DFT results

| formula | space group | method | bulk modulus K [GPa] |
|---|---|---|---|
| LiSe | P63/mmc | r2SCAN+D4 | 40 |
| La3RhO7 | Cmcm | DFT (r2SCAN) | 121 |
| Ag3Ru4Te8SeCl | Pm | DFT (r2SCAN) | 90 |
| CdV2O6 | Cmce | r2SCAN+D4 | 40 |
| Li2NiO3 | C2/m | r2SCAN+U | 134 |
| MoO2 | I4/m | r2SCAN+U | 79 |
| Ir5Si3 | Pbam | DFT (r2SCAN) | 252 |
| Na3AlNb2O6 | R-3m | DFT (r2SCAN) | 158 |